Compound & Symmetry & System & Functional & Remark & Result & expt. \\
\hline
FeAsTe & P21/c & -3% uniaxial strain along [010], other dimensions held & N12 & - & E(ε) − E(0) 17.02 meV per atom; uniaxial stress (tension positive) -10.86 GPa & - \\
RbInAsH & P3m1 & - & DD-r2SCANH & - & theoretical minimum direct band gap 1.605 eV & - \\
ordered RhIn$_{0.2}$Al$_{0.8}$ & P4/mmm & - & PBEsol & - & elastic stiffness coefficient c$_{33}$ 289.0 GPa; elastic stiffness coefficient c$_{44}$ 103.8 GPa; Poisson's ratio ν$_H$ in the Hill approximation 0.289; aggregate compressional wave velocity V$_P$ 6.109 km s⁻¹; shear sound speed (polycrystalline) 3.329 km s⁻¹; Debye temperature from elastic constants 461.3 K & - \\
RbCsPtC$_2$ (rubidium cesium platinum carbide) & P3m1 & - & TM & - & electron effective mass m* 0.35 m₀ & - \\
L12 Ni$_3$Sn & Pm-3m & [001] axis strained by +1.6%, remaining dimensions unchanged & HISS & - & electronic density of states near the Fermi level (within about 0.2 eV) 0.292 states/eV per atom; mean magnitude of the group velocity on the Fermi surface 3.268 10⁵ m/s; E(ε) − E(0) 2.455 meV per atom; uniaxial stress (tension positive) 4.141 GPa & - \\
ordered SrTe$_{0.8}$Se$_{0.2}$ & C2/m & - & PBEsol & - & shear sound speed (polycrystalline) 2.164 km s⁻¹; Debye temperature from elastic constants 219.1 K & - \\
TiRu$_2$MoN$_4$ (titanium ruthenium molybdenum nitride) & P3m1 & - & BLYP & - & theoretical band gap E$_g$ 0.0 eV & - \\
zinc-blende ZnSe & F-43m & - & PBE0-1/3 & - & theoretical minimum direct band gap 3.686 eV & band gap = 2.7 eV (zincblende, 298 K) \\
ordered In$_{0.25}$Ga$_{0.75}$P$_{0.25}$Sb$_{0.75}$ & P3m1 & fixed InGa$_3$PAs$_3$ cell & r2SCAN & - & electronic density of states near the Fermi level (within about 0.2 eV) 0.114 states/eV per atom & - \\
HfV3Si2C6 & P3m1 & - & MACE-MPA-0 (machine-learned potential) & without LO-TO splitting & highest Γ-point phonon frequency 626 cm-1 & - \\
SiGe & Pmma & at 2 GPa & N12-SX & - & theoretical minimum direct band gap 1.264 eV & - \\
YBS3 & C2/m & +2.25% biaxial strain in the (001) plane & HSE06 & - & lattice constant a 10.97 Å; lattice parameter b 8.229 Å; c 4.105 Å; D$_{calc}$ 3.516 g/cm³; mean NN distance 2.095 Å; minimum distance from Y to its nearest neighbors 2.780 Å & - \\